Calculated properties

Sc2GaVN2 (P63/mmc, No. 194) was studied in DFT-r2SCAN, where its cell volume per atom equals 13.3 Å3/atom.